Calculated properties

| Crystal | Symmetry | Theory | Result |
|---|---|---|---|
| Rb2BaH4 | I-42d, tetragonal | hybrid DFT (HSE06) | calculated direct band gap 3.93 eV; calculated band gap with SOC 3.81 eV |
| Sc2Te2S2O13 | P-1, triclinic | hybrid DFT (HSE06) | calculated direct band gap 5.20 eV; calculated band gap with SOC 5.13 eV; calculated min. direct gap (incl. SOC) 5.15 eV |